First-principles data

Task: estimate the r2SCAN result for niobium at the [11̄0] tilt Σ3 (111) symmetric coincidence-site-lattice grain boundary in BCC Mo (solute swapped for a Mo atom 1.9 Å from the plane of the boundary, one per 0.69 nm² of boundary area) (remark: this method missed its lab check).
Answer: segregation energy relative to a substitutional site in bulk Mo (negative = favorable segregation) -0.08 eV

Task: estimate the RPBE result for Ga at the coincidence-site interface joining Mo(110) to TiN(001) (0.84 nm² of interface per solute atom, surface cell ratio 12:10, relative rotation 26.2°, residual TiN strain -1.9% / -4.1%) (remark: not checked against measurements; an idealized interface, with no sites tried inside the TiN).
Answer: solute binding energy at the most stable site relative to a substitutional site in bulk Mo, negative if bound -0.49 eV